DFT results

monoclinic HfO2 [P21/c], Ba on Hf's site next to interstitial H, charge -1; r2SCAN; Bader charge of O (one atom 1.4 Å from the defect's centre) -1.34 e; Bader charge of O (one atom 2.1 Å from the defect's centre) -1.33 e; Bader charge of O (one atom 2.3 Å from the defect's centre) -1.29 e; Bader charge of O (one atom 2.4 Å from the defect's centre) -1.35 e; Bader charge of O (one atom 2.5 Å from the defect's centre) -1.32 e; Bader charge of Hf (one atom 2.6 Å from the defect's centre) 2.62 e